Computed values

O vacancy near the interface of an amorphous HfO2 layer on a WS2 monolayer, within a-HfO2, 4.3 Å beyond interface 2, first shell of 4 Hf by TASK (remark: one site in one model; shallow levels aren't counted; includes a wider rearrangement of the stack; a lower structure may be missing) => most stable charge state from VBM to CBM of ML WS2 2 e